Computed values

Within DFT (r2SCAN), ZnInGaHfN$_{4}$ (space group Pm, no. 6) is found to have a lowest optical phonon at the zone centre (negative if imaginary) of 94.96 cm⁻¹.

Ca$_{4}$Cd$_{2}$SbAsBi$_{2}$ (space group Cm, no. 8) (at the lattice parameters of Ca$_{4}$Zn$_{2}$SbAsBi$_{2}$) was studied in PET-MAD-S 1.6 (machine-learned potential), where its lowest optical phonon at the zone centre (negative if imaginary) equals 44.44 cm⁻¹.

Within hybrid DFT (HSE06), HfTaNi4Si4 (space group Cmmm) (at 5 GPa) is found to have a lowest optical phonon at the zone centre (negative if imaginary) of 106.5 cm⁻¹.

gamma′-trinickel aluminide (space group Pm-3m, no. 221) (-1% uniaxial deformation along [001]) was studied in hybrid DFT (HSE06), where its lowest optical phonon at the zone centre (negative if imaginary) equals 214.6 cm⁻¹.

BaCaN$_{4}$ (space group C2, no. 5) was studied in DFT (r2SCAN), where its lowest optical phonon at the zone centre (negative if imaginary) equals 123.2 cm⁻¹.

Sn2PbSi (space group P3m1) was studied in DFT (r2SCAN), where its lowest optical phonon at the zone centre (negative if imaginary) equals 23.48 cm⁻¹.

Within DFT-LDA, SrCa$_{2}$S$_{3}$ (space group P-3m1, no. 164) is found to have a lowest optical phonon at the zone centre (negative if imaginary) of 111.1 cm⁻¹.

Within MACE-MPA-0 (machine-learned potential), Ag$_{2}$PbBr$_{4}$ (space group C2/m, no. 12) is found to have a lowest optical phonon at the zone centre (negative if imaginary) of 17.89 cm⁻¹.